First-principles data

* MoRu3Ni4 [Cm], neutral Ru vacancy (next to 3 Mo, 3 Ni and 6 Ru), 24-atom cell, from the pure elements: PBEsol formation energy 1.80 eV
* cubic CoRhMnTi [F4̄3m, cubic]: r2SCAN density of states within about 0.2 eV of the Fermi level 0.369 states/eV per atom, mean Fermi velocity 3.338 10⁵ m/s, spin polarisation near the Fermi level 66.29 %, largest spin moment on one atom 3.709 μB
* Ti4CoPt3Si4 [Pm], neutral Ti-on-Pt antisite (site 3 of 3), 24-atom cell: r2SCAN density of states within about 0.4 eV of the Fermi level 0.588 states/eV per atom
* MnAlSi [I4mm]: HSE06 theoretical widest gap near the Fermi level 2.041 eV, theoretical gap between filled and empty levels 2.041 eV
* YO2 [C2/m]: HSE06 theoretical smallest direct gap 5.869 eV
* TaMo2N3 [P-31m], (10-10) surface, 8.6 Å film: HSE06 work function 3.73 eV
* L10 AuCu [P4/mmm], Be substituting for Cu, 1 in 16: r2SCAN density of states within about 0.4 eV of the Fermi level 0.281 states/eV per atom
* monoclinic KCsO [C2/m, monoclinic], (001) face, 6.8 Å film: GAM electron affinity 1.72 eV
* orthorhombic W₃TaS₈ [Imm2, orthorhombic], sulfur-site arsenic (AsS) (site 4 of 4), 1 in 16: rVV10 substitution energy 2.21 eV
* CuAl₂, (010)-cut slab, about 8 Å thick ({110} on the underlying cubic axes), with Ni for the outermost Cu: PBEsol mean distance to the nearest neighbour 2.376 Å, height between the outermost atoms 7.287 Å, distance from a replaced site to the nearest atom of the rest of the film 2.310 Å
* FePt3Ga [C2/c], (001) surface, 8.7 Å film: HSE06 (remark: doubtful: it includes the strain energy of another functional's geometry) surface energy 1.55 J/m2
* rhombohedral Au [R3̄m, rhombohedral], (0001) face, 21.4 Å film: HSE06 (remark: doubtful: it includes the strain energy of another functional's geometry) surface energy 0.76 J/m2; vs expt.: Au (Fm-3m): mean surface energy = 1.4 J/m² (solid-vapor)